DFT results

the second transition state in the aqueous cleavage of the Si-Si bond of Si(OH)3-Si(SiH3)(GeH3)2 (a cluster model of SiGe) by OH⁻, 3 further explicit waters, etchant at 1 mol/L, associative path; at this point: Si-Si breaks; ωB97M-V/SMD//B3LYP-D4; Si-Si Wiberg bond order (bond to the leaving group) 0.48; intrinsic atomic orbital charge on the central Si 1.74 e; intrinsic atomic orbital charge on the leaving Si -0.33 e